Calculated properties

- NbTeBr3 (space group P2/c), neutral Br vacancy (site 1 of 3), 40-atom cell, from the pure elements: rVV10 defect formation energy 2.67 eV
- CuIr2La2 (space group C2/m), neutral vacancy on the Cu sublattice (V_Cu), relative to the pure elements, supercell of 30 atoms: r2SCAN+SOC (remark: doubtful: it includes the strain energy of another functional's geometry) defect formation energy 1.06 eV